Q: What does r²SCAN+rVV10 give for Ti2CuIn (space group I4/mmm)?
A: The bulk modulus B_0 is 121 GPa.

Q: What does r²SCAN+rVV10 give for Cs3Tb2Br9 (space group R-3c)?
A: The bulk modulus B_0 is 16 GPa.